Within r²SCAN+rVV10, the reaction Ru(EtCp)(dmpd) → C14H19Ru* + H* (by C-H scission; Ru(EtCp)(dmpd) = (2,4-dimethylpentadienyl)(ethylcyclopentadienyl)ruthenium) at a full inhibitor layer of acetylacetone (enol) (bound by Hacac → C5H7O2* + ½ H2; 2.7 per nm²) on clean Cu(111) surface (1.48 nm² cell) (remark: an unconfirmed saddle; the inhibitors move aside, over an unknown barrier) is found to have a Bader charge on the reacting Cu atom in the transition state of 0.19 e, a Bader charge on the reacting C atom in the transition state of -0.24 e and a Bader charge on the reacting H atom in the transition state of -0.07 e.